Calculated properties

We ran HSE06 hybrid DFT on the Mg_Al–Si_Al complex in rhombohedral LAO (ground-state structure at each charge state q) (remark: rough, as the host's stress is far from linear; the supercell may bias an open shell's anisotropy; not checked against measurements) and found that its (+2/+1) charge transition level above the VBM at -1.5% hydrostatic volume change is 0.097 eV, its (+2/+1) charge transition level above the VBM at +1.5% hydrostatic volume change is 0.145 eV, its CTL (+2/+1) referenced to the valence band edge, +2% in-plane biaxial strain on (001) is 0.158 eV, its Fermi level above EV at which the stable charge state changes between +2 and +1, for the lowest-energy defect orientation at -1% strain under uniaxial stress along [100] is 0.022 eV and its Fermi level above EV at which the stable charge state changes between +2 and +1, for the lowest-energy defect orientation at +1% strain under uniaxial stress along [100] is 0.098 eV. We ran r2SCAN molecular dynamics on the recoil ejection of GeF2 from the surface of HF/Ge(100) at a coverage of 6.3 HF per nm² (starting from the clean p(2×2) buckled-dimer surface) (GeF2 group with 2 Ge–Ge bonds to the solid and its Ge at 3.38 Å below the outermost atom, launched as a whole with 3.928 eV along the outward normal, 1.28 nm² surface cell, T = 0 K, single trajectory) and found that its spin magnetic moment within the atom-centered spheres of the GeF2 at 391.3 fs into the trajectory is 0.00 Bohr magnetons, its spin magnetic moment within the atom-centered spheres of the GeF2 at 470.8 fs into the trajectory is 0.00 Bohr magnetons and its spin magnetic moment within the atom-centered spheres of the GeF2 at 557.8 fs into the trajectory is 0.00 Bohr magnetons. When Zn/W co-substituted anatase TiO2 with 1 Zn and 1 W on the Ti sublattice per 16 f.u. (most stable configuration found, fully relaxed cell) is calculated with DFT-LDA (remark: the same calculation in r2SCAN+rVV10 missed its lab check; these methods wrongly put other TiO2 phases below rutile), the relative phase energy E − E(rutile) is 4.9 meV per formula unit. We ran HSE06 hybrid DFT on the Si_C–V_C complex in C (carbon) (Fd-3m) (charge +1, spin 1/2, about C2h symmetry, nucleus: C with 3 C at 1.51 to 1.53 Å and 1 Si at 2.00 Å, 2.7 Å from the atom with the most spin, mean of 4 alike) and found that its smallest-magnitude principal value of the ¹³C hyperfine tensor is 15.0 MHz, its principal ¹³C hyperfine coupling constant of intermediate magnitude is 15.3 MHz, its largest-magnitude principal component of the carbon-13 HFC tensor is 40.5 MHz and its core-polarization contribution to the ¹³C isotropic hyperfine coupling constant is -9.33 MHz. When the gas-phase ligand exchange InH2F + SiH4 → InH3 + SiH3F is calculated with PW6B95-D3(BJ)//ωB97X-D3(BJ) (remark: not checked against measurements), the enthalpy of activation at 298 K (singlet pathway, from separated reactants) is -0.9 kJ/mol. We ran PBEsol on r2SCAN geometries on migration of the Be interstitial in Ta2C (tantalum hemicarbide) (P-3m1) (remark: not checked against measurements) and found that its migration barrier within the (001) plane is 3.33 eV, its upper bound on the barrier to 3D long-range migration, Em is 4.49 eV and its formation energy of the highest transition state for Be migration, referenced to bulk Be is 4.95 eV. When a C atom (in C2H5; bonded to 2 H and C, and to 3 Co of the surface; one of 2 alike) of the adsorbed product of the step ZnEt* → Zn* + Et* (earlier: ZnEt2 dissociates at its bond to Et) on uncovered (0001) face of cobalt (θ = 1.19 nm⁻²) is calculated with r2SCAN+rVV10 (remark: the product may have lower forms), the C-H bond distance is 1.12 Å, the d(C–C) is 1.54 Å, the shortest C(adsorbate)–Co(surface) bond length is 2.20 Å, the longest C–Co bond length to the surface is 2.22 Å and the height relative to the topmost heavy atom of the surface before adsorption is 1.7 Å. When the transition state of the gas-phase ligand exchange Sn(CH3)4 + AlCl3 → Sn(CH3)3Cl + Al(CH3)Cl2 (singlet path) is calculated with ωB97X-D3(BJ), the d(Sn–C) of the breaking bond is 2.68 Å, the Mayer bond order (MBO) of the Sn–C bond being broken is 0.32, the d(Al–Cl) of the breaking bond is 2.18 Å, the Mayer bond order (MBO) of the Al–Cl bond being broken is 0.88, the interatomic distance R(Sn-Cl) of the incipient bond is 2.88 Å and the Mayer bond order between the bond-forming Sn and Cl atoms is 0.29. When a vacant Ge site near the boundary between HfO2 and a Ge(001) substrate (interface 1 (upper (001) face of Ge, against HfO2), 7.5 Å into the Ge, site coordinated by 4 Ge, EF at VBM of Ge, Ge reference) is calculated with r2SCAN meta-GGA (remark: one site in one model; includes a wider rearrangement of the stack; not checked against measurements), the E^f (q = +1) is 3.28 eV. We ran rev-vdW-DF2//r2SCAN+rVV10 on the reaction O-H* + Si(OEt)4 + MeNH2 → O-Si(OEt)3* + EtOH + MeNH2 (first ligand exchange) on α-cristobalite SiO2(101) surface with 4.9 single silanol groups/nm² (computational cell spanning 1.63 nm^2) (remark: r2SCAN+rVV10 missed its lab check on barriers) and found that its activation energy from the adsorbed state is 0.65 eV, its saddle-point energy relative to the reactant asymptote is -1.37 eV, its E(TS) − E(adsorbed products) is 0.96 eV and its overall Ea (max. rise from any state to a later state, incl. desorption) is 1.65 eV. We ran RPBE on rescaled r2SCAN geometries on a freestanding 2.33-nm-thick (110)-oriented thin film of OsAl (Pm-3m) (11-layer slab) (remark: not checked against measurements) and found that its energy per atom relative to the bulk crystal at 0 K is 0.165 eV atom⁻¹ and its energy relative to bulk, normalised to the nominal surface area (T = 0 K) is 2.24 J/m2. We ran r2SCAN on r2SCAN+rVV10 geometries on a Cl atom (bonded to Si; accepting an H bond from O) of intact adsorbed Si(nPr)Cl3 on hydroxylated m-ZrO2(-111) at a bridging OH coverage of 4.5 nm⁻² (θ = 0.75 nm⁻²) (remark: partly dissociated, with a bond stretched by over 18%; at best metastable, as a reacted form is lower; a bond of the surface opens) and found that its ground-state Bader charge of Cl is -0.76 e, its QTAIM charge of Cl in the presence of the core hole, including the hole's charge is -0.02 e and its gain in QTAIM electron population of the adsorbate due to the core hole (exaggerates the charge transfer) is 0.17.